Calculated properties

Ga₃BN₄ [No. 215] by RPA@r2SCAN => mixing enthalpy with respect to F4̄3m GaN and F4̄3m BN 213.4 meV per atom